Simulation summary

We ran r2SCAN ΔSCF on r2SCAN+rVV10 geometries on a Zn atom (bonded to 2 C) of intact adsorbed ZnEt2 on fluorinated monoclinic HfO2(-111), with 18.3 F per nm² (coverage 0.76 per nm²) (remark: its lab check passed, but had no case like this; the surface is metastable, as it has a lower form; its calibration, in a metal, may not carry over; a bond of the surface opens) and found that its core-level Zn 2p3/2 binding energy (from the vacuum level of the adsorbate-free surface, calibrated to one measured line) is 1028.12 eV.

When the reaction Ru(MeCp)2* → Ru(MeCp)* + (MeCp)* on Ru(0001) precovered with 7.5 CO per nm² (slab cell with a surface area of 1.59 nm²) is calculated with harmonic transition-state theory on rev-vdW-DF2 (remark: this method missed its lab check on clean surfaces' barriers; any barrier to entering the layer is left out; may be too fast, as any rise to the separated fragments isn't counted), the log10 of the reaction probability per collision from the gas (300 °C, if the layer doesn't block it) is -2.7.

When Zn2SnO4 (P4122) doped with 1.5×10^21 cm^-3 Hf on Zn sites (6.25% substitution) (periodically repeated neutral dopants, site with 6 O neighbors and point symmetry 2, r2SCAN lattice constants of the pristine host, no SOC) is calculated with r2SCAN (remark: not checked against measurements; another form is close in energy, and other methods may prefer it), the band velocity relative to the undoped band's (corrected for the array's band folding, at the Fermi surface) is 0.93, the spectral weight kept by the unfolded band (at the Fermi surface) is 96 %, the share of the band on Hf (at the Fermi surface) is 1.7 % and the share of the band on the replaced atom before doping (at the Fermi surface) is 0.8 %.

When an O atom (in C6H15O6Si; bonded to C and O) of the adsorbed product of the step O-Si(OEt)3* + O3 → O-Si(OEt)2(OCHMe-OOOH)* (earlier: Si(OEt)4 binds at O-H and loses OEt as EtOH) on (101) face of alpha-cristobalite SiO2 carrying 4.9 hydroxyls per square nanometre as single silanols (areal coverage of 0.61 per square nanometer) is calculated with PBEsol ΔSCF on r2SCAN+rVV10 geometries (remark: its lab check passed, but had no case like this; the product may have lower forms), the core-level O 1s binding energy (from the vacuum level of the adsorbate-free surface, calibrated to one measured line) is 539.48 eV and the core-level O 1s binding-energy shift (relative to the substrate's own line) is 1.54 eV.

We ran r2SCAN+rVV10//rev-vdW-DF2 on the reaction SiH3CH3* → CH3* + SiH3* on Si-terminated NbSi2(10-12) precovered with 7.8 CH3 per nm² (1.53 nm² cell) (remark: not checked against measurements; the surface itself rearranges; the layer rearranges into a higher form than its reference, and a lower one may exist; may include a further rebuilding of the surface) and found that its reaction energy (each species adsorbed separately) is 0.51 eV.

We ran r2SCAN on a Si dangling bond back-bonded to three Si atoms near the SiO2/Si(001) interface (model 3) (0.8 Å into the Si from interface 2, total charge 0, reaction: Si• + H2O → Si-OH + H) (remark: one path at one site in one model; the bonds that change differ from those named; the released atom ends up bonded, not free; an end point may not be fully relaxed; the path dips below its end; the reactants have a lower arrangement; the products have a lower arrangement; not checked against measurements) and found that its reaction energy (final less initial state) is 0.04 eV.

We ran r2SCAN on nitrogen on the oxygen site near the interface of a-HfO2 on a-InGa3Zn2O8 (1.5 Å from interface 1 in a-InGa3Zn2O8, coordinated by 2 Ga and 1 Hf) (remark: one site in one model; a nearby site is lower; a lower state of another sort isn't counted; includes a wider rearrangement of the stack; not converged with the cell's size; an unsure charge correction; the same calculation in HSE06 missed its lab check) and found that its effective correlation energy U (charge +2) is -0.56 eV.

We ran rev-vdW-DF2 on the reaction Ir(acac)(CO)2* → Ir(acac)(CO)* + CO* on Ir(111) precovered with 3.7 NH per nm² (1.61 nm² cell, acac: acetylacetonate) (remark: this method missed its lab check on clean surfaces' barriers; the layer has a lower arrangement that the search missed; the search may have missed a lower arrangement of the layer) and found that its activation barrier from the adsorbed reactant is 0.69 eV, its energy of the transition state relative to the gas-phase reactant is -1.94 eV and its energy of the transition state less that on the clean surface, both relative to the gas is 0.63 eV.